Simulation summary

formula & space group & functional & remark & heat of formation [eV per atom] \\
\hline
Nb₃MoN₄ & P-6m2 & PBE & - & -0.9 \\
Co₃NiCu₄ & C2 & PW91 & doubtful: it includes the strain energy of another functional's geometry & 0.1 \\